First-principles data

When Ag on Ga's site in wurtzite GaN [P63mc] (charge -2, no free-carrier scattering, 1e20 defects/cm³, averaged over directions) is calculated with PBEsol (partly with r2SCAN force constants) + T-matrix and Boltzmann transport (remark: the same calculation in r2SCAN missed its lab check on dopants that give free carriers), the κ_L (300 K, defect mass perturbation only) is 172 W/(m·K).
We ran PBEsol (partly with r2SCAN force constants) + T-matrix and Boltzmann transport on Ca on Si's site in zinc-blende GeSi [F-43m] (ordered model, charge -2, Ca relaxed off the site, no free-carrier scattering) (remark: the same calculation in r2SCAN missed its lab check on dopants that give free carriers; from a small supercell, whose images affect the defect strongly; the real, disordered material conducts heat much less well; rough, as an atom is too loosely held to be harmonic) and found that its κ_ph (T = 300 K, n_def = 1 × 10¹⁷ cm⁻³) is 107 W/(m·K), its lattice thermal conductivity κ_L (300 K, 1e18 defects/cm³) is 98.1 W/(m·K), its lattice thermal conductivity at 300 K for a defect concentration of 1 × 10¹⁹ cm⁻³ is 66.8 W/(m·K) and its lattice thermal conductivity at 300 K for a defect concentration of 1 × 10²⁰ cm⁻³ is 29.3 W/(m·K).